First-principles data

compound  case  functional  remark  result
perovskite (CaTiO3)_8 containing 1 Ti-site Zn and 2 Ca-site La  energetically preferred among sampled configurations, mechanically free, P1 structure  r²SCAN+rVV10  not checked against measurements  O weight at the valence band maximum (VBM) 0.71; Zn weight at the valence band maximum (VBM) 0.23; Ti contribution to the conduction band minimum 0.93
perovskite (SrTiO3)_8 containing 4 Sr-site Bi and 4 Ti-site Sc  one SQS cell, zero stress, Cc symmetry  r²SCAN+rVV10  not checked against measurements  O weight at the valence band maximum (VBM) 0.73; Bi weight at the valence band maximum (VBM) 0.24; Ti contribution to the conduction band minimum 0.83; O contribution to the conduction band minimum 0.10; Sc contribution to the conduction band minimum 0.05